Simulation summary

Crystal	Case	Method	Remark	Quadrupole coupling C_Q of ⁷¹Ga [MHz]
Ga-Zn-O in the amorphous phase (Ga:Zn at. ratio 5:1)	Ga atom (bonded to 5 O; 3.70 Å from the defect) at an O vacancy holding one H (charge -1; as H on metal; the missing O was bonded to 2 Ga and 1 Zn; nearest metals Ga at 1.6 Å, Ga at 1.6 Å, Zn at 2.3 Å, Ga at 2.9 Å and Ga at 3.1 Å)	LAK on r²SCAN geometries	such values missed their lab check; a learned potential made the glass; metals trap two of the electrons; the sign means little, as η is near 1	-9.1